Simulation summary

transition-state theory on HSE06-D3(BJ)//r2SCAN+rVV10 predicts that the reaction butanal → C4H8O(CH3)* (in which the surface's Si-C bond parts, with what it took from the surface in brackets) on methylated amorphous SiO2 with 2.8 Si-CH3/nm² and 1.4 OH/nm² (model of SiOCH) (surface cell area 1.45 nm², p = 10 Pa) (remark: r2SCAN+rVV10 missed its lab check on sticking probabilities; one patch of a glass that a learned potential made; the slab may have a lower form; with estimated vibrations) has a log k (base 10, k in s⁻¹) for the surface reaction from the adsorbed state at 250 °C of -15.2. transition-state theory on ωB97M-V//r2SCAN+rVV10 predicts that the reaction [C2H3O2]* + Hf(OiPr)4 → OiPr* + [C2H3O2]Hf(OiPr)3 (Hf(OiPr)4 = tetraisopropoxohafnium) at a full inhibitor layer of acetic acid (bound by AcOH + NH2* → C2H3O2* + NH3; 4.3 per nm²), less one molecule per cell, on amorphous Si3N4 with 4.3×10¹⁴ cm⁻² NH2 and 4.3×10¹⁴ cm⁻² NH (surface cell area 1.16 nm², p = 10 Pa) (remark: not checked against measurements; crowded by its periodic images; from a constrained structure, not a true saddle; its edge-sharing tetrahedra may be unusually reactive; one patch of a glass that a learned potential made; the slab has a lower form; with estimated vibrations) has a log k (base 10, k in s⁻¹) for the surface reaction from the adsorbed state at 250 °C of -5.9.